First-principles data

Crystal & Theory & Work of separation [J/m^2] & Shortest distance across the interface [Å] & Interface dipole [eV] \\
\hline
wurtzite-derived Mg$_2$PN$_3$ (100) with a cubic CaO (100) overlayer & r²SCAN+rVV10 & 0.708 & 2.15 & -0.752 \\